At the r²SCAN level, Sc4CoCu in P4/mmm shows a ΔHf of -0.18 eV/atom.
At the r²SCAN level, CdSnGeO5 in C2/c shows a Ge–O nearest-neighbor distance of 1.75 angstrom, a Sn–O nearest-neighbor distance of 2.00 angstrom and a Cd–O nearest-neighbor distance of 2.18 angstrom.
At the r2SCAN+rVV10 level, C11H15ClN4O2 in P-1 shows a ΔE_hull of 313 meV atom⁻¹, a cohesion energy of 4.55 eV/atom and a density of 1.56 g/cm³.
At the r²SCAN level, CuAg2Zn3 in Cmmm shows a C_abs/V of a small sphere in water (400–700 nm) of 23 μm²/μm³ and a C_abs/V of a small sphere in water (700–1350 nm) of 0.78 μm²/μm³.
According to r²SCAN, Na3P4 in R-3c has a calculated minimum direct energy gap of 1.80 eV.
At the r²SCAN level, TiCu5Ga2 in P4/mmm shows a per-atom electron population of the occupied Ti(3d) states of 3.0, a Ti 3d-band center vs. EF (occupied states) of -2.15 eV, a per-atom electron population of the occupied Cu(3d) states of 9.7, a Cu 3d-band center vs. EF (occupied states) of -3.58 eV, a per-atom electron population of the occupied Ga(4s) states of 1.3 and a Ga 4s-band center vs. EF (occupied states) of -7.48 eV.
According to r2SCAN+U, Sr2LuCrO6 in C2/m has a per-atom electron population of the occupied Lu(5d) states of 1.4, a centre of gravity of the occupied Lu 5d states with respect to the top of the valence band of -3.03 eV, a per-atom electron population of the occupied Lu(4f) states of 14, a centre of gravity of the occupied Lu 4f states with respect to the top of the valence band of -1.99 eV, a per-atom electron population of the occupied Cr(3d) states of 3.8 and a centre of gravity of the occupied Cr 3d states with respect to the top of the valence band of -3.92 eV.
According to HSE, PuVCl6 in C2/m has a magnitude of the largest Pu magnetic moment within atomic spheres of 4.67 μ_B and a magnitude of the largest V magnetic moment within atomic spheres of 1.79 μ_B.
According to r²SCAN, CaCuGa in C2/m has a plasma energy of 4.23 eV, an RMS Fermi velocity of 5.63 ×10⁵ m/s, a figure of merit ρ0λ of 17.1 ×10⁻¹⁶ Ω m², a lowest plasma frequency ωp of 3.43 eV, an ωp,max of 4.71 eV and a best-axis ρλ of 15.1 ×10⁻¹⁶ Ω m².
At the r2SCAN+U level, Li3BiMnO6 in C2 shows a hole band mass in a direction inclined at 15° to [001] of 9.6 m_e and a mh* perpendicular to that direction of 18 m_e.
At the r2SCAN+rVV10 shifted to the HSE06 gap level, PbPa2Se6 in P-31m shows a refractive index for 589 nm light polarised normal to the c axis of 3.78 and a refractive index at 589 nm for light polarized along c of 3.63.
According to r2SCAN shifted to the HSE06 gap, MnGa2AlS6 in C2/c has a n∞ of 2.86, an ε_inf of 8.16, an optical constant n at 589 nm of 2.91, an optical anisotropy Δn in the long-wavelength limit of 0.239, an optical anisotropy Δn (589 nm) of 0.608 and an energy at which direct absorption first reaches 1 per micrometre of 1.02 eV.
According to r²SCAN, SrPd2Al10 in Cmcm has a CIELAB lightness L* of 86, an a* value of 1, a b* coordinate in CIELAB colour space of 0.00 and a chroma C* of 1.
According to r²SCAN, BiCuMgS3 in P21/m has an energy spacing of the two uppermost valence bands of 0.35 eV.
At the r²SCAN level, C49 TiSi2 in Cmcm shows an absorptive part of the interband relative permittivity at 3 eV of 20 and an absorptive part of the interband relative permittivity at 5 eV of 17.
At the r²SCAN level, Ta2V in Cmcm shows a maximum ρλ over the transport axes of 38.5 ×10⁻¹⁶ Ω m².
According to r²SCAN, CePdAs in P63/mmc has an EFG Vzz (As) of -8.08 ×10²¹ V/m², a quadrupole asymmetry parameter for arsenic of 0.00, an abs(CQ) for As of 60.8 MHz and a highest-frequency As NQR line of 30.4 MHz.
According to HSE, RhSi3P3 in P1 has a calculated bandgap of 1.29 eV.
According to r²SCAN, SrMg9Zn2 in I41/amd has a real part of the dielectric function at 633 nm of -25 and an imaginary permittivity ε″ at 633 nm of 21.
At the r²SCAN level, HfZrNi6 in P63/mmc shows an absorptive part of the interband relative permittivity at 3 eV of 22 and an absorptive part of the interband relative permittivity at 5 eV of 8.1.
According to r²SCAN, Y5MgGa4 in P4/mmm has an Y 4d partial density of states at the Fermi level per eV per Y atom of 0.64, a Ga 4s partial density of states at the Fermi level per eV per Ga atom of 0.047 and a Ga 4p partial density of states at the Fermi level per eV per Ga atom of 0.22.
At the r²SCAN level, AgAu5Zn2 in Immm shows a mean atomic volume of 16.9 Å3/atom.
According to r²SCAN, Li2PaO3 in Cmmm has a ΔHf of -2.86 eV/atom.
According to r2SCAN+U, Ni2MnPtO8 in P2/m has a C11 of 208 GPa, a C12 of 71.9 GPa, a C13 of 123 GPa, a C22 of 350 GPa, a C23 of 102 GPa and a C33 of 225 GPa.
According to r²SCAN, recoil-free γ-ray resonance absorption by antimony-121 in Ru6Ga5Sb in Immm has a Sb IS vs. InSb of 3.91 mm/s, a signed quadrupole coupling constant (QCC) of Sb of -0.46 mm/s, an EFG Vzz (Sb) of 1.06 ×10²¹ V/m² and a quadrupole asymmetry parameter for antimony of 0.57.
According to r2SCAN+U, Li2LaCeF8 in I-4 has a magnetic moment per atom of 0.08 μ_B/atom.
At the r2SCAN+rVV10 level, KLiSbCl6 in P-31c shows a μ_Sb of 0.19 μ_B and a μ_Cl of 0.11 μ_B.
At the r²SCAN level, Al2B24C in Pnn2 shows an Al 3p partial density of states at the Fermi level per eV per Al atom of 0.19, a B 2p partial density of states at the Fermi level per eV per B atom of 0.13 and a C 2p partial density of states at the Fermi level per eV per C atom of 0.027.
At the r2SCAN+rVV10 level, Ca(BC4N4)2·3H2O in P-1 shows an average Bader volume per Ca atom of 11.8 Å³, an average Bader volume per B atom of 2.0 Å³, an average Bader volume per C atom of 12.3 Å³, an average Bader volume per O atom of 18.1 Å³, an average Bader volume per N atom of 21.7 Å³ and an average Bader volume per H atom of 2.1 Å³.
According to r²SCAN, TlMgRu2O8 in C2/m has a Ru–O nearest-neighbor distance of 1.73 angstrom, a Mg–O nearest-neighbor distance of 2.04 angstrom and a Tl–O nearest-neighbor distance of 2.79 angstrom.
At the r²SCAN level, NaCoMnSe3 in P21/m shows an average Bader volume per Na atom of 10.2 Å³, an average Bader volume per Co atom of 13.1 Å³, an average Bader volume per Mn atom of 12.1 Å³ and an average Bader volume per Se atom of 33.4 Å³.
At the r²SCAN level, CaSc4Ir5 in P4/mmm shows an avg. Bader charge (Ca) of 1.29 e, an avg. Bader charge (Sc) of 1.63 e and an avg. Bader charge (Ir) of -1.56 e.